Task: estimate the r2SCAN+rVV10 result for β-vanadia.
Answer: % change in a per 1% change in cell volume 0.14, per cent change in b-axis length for a unit-cell volume change of 1 per cent 0.00 and linear strain along c (%) per 1% increase in volume 0.86

Task: estimate the r2SCAN result for Ag<sub>6</sub>TaF<sub>12</sub> (silver tantalum fluoride) [R-3].
Answer: % change in a per 1% change in cell volume 0.28 and linear strain along c (%) per 1% increase in volume 0.43

Q: What does r2SCAN give for BaNd<sub>2</sub>FeS<sub>5</sub> (barium neodymium iron sulfide) [I4/mcm]?
A: The % change in a per 1% change in cell volume is 0.33 and the linear strain along c (%) per 1% increase in volume is 0.33.

Q: What does r2SCAN+rVV10 give for Rb<sub>2</sub>Hg<sub>2</sub>PdCl<sub>8</sub> (rubidium mercury palladium chloride) [C2/m]?
A: The % change in a per 1% change in cell volume is 0.22, the per cent change in b-axis length for a unit-cell volume change of 1 per cent is 0.39 and the linear strain along c (%) per 1% increase in volume is 0.41.

Task: estimate the r2SCAN+rVV10 result for BaSb<sub>2</sub> (barium antimonide) [P2<sub>1</sub>/m].
Answer: % change in a per 1% change in cell volume 0.21, per cent change in b-axis length for a unit-cell volume change of 1 per cent 0.17 and linear strain along c (%) per 1% increase in volume 0.57

Q: What does r2SCAN give for Zn<sub>2</sub>PN<sub>3</sub> [Cmc2<sub>1</sub>]?
A: The % change in a per 1% change in cell volume is 0.34, the per cent change in b-axis length for a unit-cell volume change of 1 per cent is 0.34 and the linear strain along c (%) per 1% increase in volume is 0.32.

Q: What does r2SCAN+U give for CsCoF3 [C2/m]?
A: The % change in a per 1% change in cell volume is 0.37, the per cent change in b-axis length for a unit-cell volume change of 1 per cent is 0.37 and the linear strain along c (%) per 1% increase in volume is 0.27.

Q: What does r2SCAN give for caesium tetrafluorobromate [Immm]?
A: The % change in a per 1% change in cell volume is 0.56, the per cent change in b-axis length for a unit-cell volume change of 1 per cent is 0.38 and the linear strain along c (%) per 1% increase in volume is 0.05.

Q: What does r2SCAN give for MgCu<sub>2</sub>SiS<sub>4</sub> [I-42m]?
A: The % change in a per 1% change in cell volume is 0.29 and the linear strain along c (%) per 1% increase in volume is 0.43.

Task: estimate the r2SCAN result for Mg<sub>6</sub>Se<sub>5</sub>S [C2/m].
Answer: % change in a per 1% change in cell volume 0.33, per cent change in b-axis length for a unit-cell volume change of 1 per cent 0.34 and linear strain along c (%) per 1% increase in volume 0.33

Q: What does r2SCAN give for CsYB<sub>4</sub>H<sub>16</sub> [I4<sub>1</sub>/a]?
A: The % change in a per 1% change in cell volume is 0.34 and the linear strain along c (%) per 1% increase in volume is 0.32.

Task: estimate the r2SCAN result for NaErSe<sub>2</sub> (sodium erbium selenide) [R-3m].
Answer: % change in a per 1% change in cell volume 0.26 and linear strain along c (%) per 1% increase in volume 0.49

Task: estimate the r2SCAN result for wurtzite gallium(III) phosphide.
Answer: % change in a per 1% change in cell volume 0.34 and linear strain along c (%) per 1% increase in volume 0.32

Task: estimate the r2SCAN result for CaCN2 [R-3m].
Answer: % change in a per 1% change in cell volume 0.46 and linear strain along c (%) per 1% increase in volume 0.09

Q: What does r2SCAN give for AlB2-type MgB2 [P6/mmm] (remark: In frozen waves, with the same functional and other k-points, the mode nearest to the one at 526 cm⁻¹ lies at 547, so that frequency is doubtful)?
A: The % change in a per 1% change in cell volume is 0.27 and the linear strain along c (%) per 1% increase in volume is 0.47.

Q: What does r2SCAN+rVV10 give for Ca<sub>2</sub>As (calcium arsenide) [I4/mmm]?
A: The % change in a per 1% change in cell volume is 0.40 and the linear strain along c (%) per 1% increase in volume is 0.20.

Q: What does r2SCAN give for ZrMn<sub>6</sub>Ge<sub>6</sub> (zirconium manganese germanide) [P6/mmm]?
A: The % change in a per 1% change in cell volume is 0.35 and the linear strain along c (%) per 1% increase in volume is 0.29.

Q: What does r2SCAN+rVV10 give for MgCd2Se2S [Cmc21]?
A: The % change in a per 1% change in cell volume is 0.33, the per cent change in b-axis length for a unit-cell volume change of 1 per cent is 0.34 and the linear strain along c (%) per 1% increase in volume is 0.32.

Q: What does r2SCAN+rVV10 give for BeCdSn<sub>2</sub>As<sub>4</sub> (beryllium cadmium tin arsenide) [I-42m]?
A: The % change in a per 1% change in cell volume is 0.32 and the linear strain along c (%) per 1% increase in volume is 0.36.

Task: estimate the r2SCAN result for the Ba-Ag compound BaAg<sub>2</sub> [P6/mmm].
Answer: % change in a per 1% change in cell volume 0.17 and linear strain along c (%) per 1% increase in volume 0.67

Q: What does r2SCAN give for HoMn6Sn6 [P6/mmm]?
A: The % change in a per 1% change in cell volume is 0.39 and the linear strain along c (%) per 1% increase in volume is 0.22.

Task: estimate the r2SCAN result for CuMg2V2O8 [P21/c].
Answer: % change in a per 1% change in cell volume 0.19, per cent change in b-axis length for a unit-cell volume change of 1 per cent 0.25 and linear strain along c (%) per 1% increase in volume 0.48

Task: estimate the r2SCAN result for MgZn<sub>3</sub>S<sub>4</sub> (magnesium zinc sulfide) [Pm].
Answer: % change in a per 1% change in cell volume 0.31, per cent change in b-axis length for a unit-cell volume change of 1 per cent 0.35 and linear strain along c (%) per 1% increase in volume 0.34

Q: What does r2SCAN give for the La-Pd-Sn compound LaPdSn<sub>2</sub> [Cmcm]?
A: The % change in a per 1% change in cell volume is 0.53, the per cent change in b-axis length for a unit-cell volume change of 1 per cent is 0.13 and the linear strain along c (%) per 1% increase in volume is 0.34.